Computed values

According to r2SCAN+rVV10, a loss peak (mostly the Ge-H stretch of GeH bonded to three Si) in the infrared difference spectrum (after less before, reacting groups only, field normal to the surface, 20 cm-1 line width) of the step H* + H* → H2(g) (at neighbouring atoms of two dimers in one row (Si-H and Ge-H)) on otherwise bare Si(001)-2×1 (cell area 2.4 nm²) (remark: the product may have lower forms) has an ω_harm of 2086 cm⁻¹. According to rev-vdW-DF2, the band of the rock of CH3 bonded to N (mixed with the antisymmetric deformation of CH3 bonded to N; the highest in wavenumber of 3 such; one mode per cell) at the reacting site after the step O-H* + Mo(NtBu)2(NMe2)2 → O-Mo(NtBu)2(NMe2)* + HNMe2 on α-cristobalite SiO2(101) with a single-silanol density of 4.9 nm⁻² (cell area 1.6 nm²) (remark: such values missed their lab check in r2SCAN+rVV10; the product may have lower forms) has an ω_harm of 1240 cm⁻¹.